{"formula": "ordered AgAl0.5Ga0.5Se2", "sg": "I-4", "xc": "HSE06@PBE", "calculated widest gap in the density of states around EF [eV]": 1.690, "calculated E_LUMO − E_HOMO [eV]": 1.690}
{"formula": "ordered Sc3Mg0.5Cd0.5C", "sg": "Fm-3m", "xc": "vdW-DF-cx", "shear modulus (VRH average) [GPa]": 48.59, "isotropic Young's modulus in the Voigt–Reuss–Hill (VRH) scheme [GPa]": 124.2, "highest zone-center phonon frequency of the computed cell [cm⁻¹]": 471.8, "ΔE_mix vs. Pm-3m Sc3CdC and Pm-3m Sc3MgC [meV atom⁻¹]": 7.145}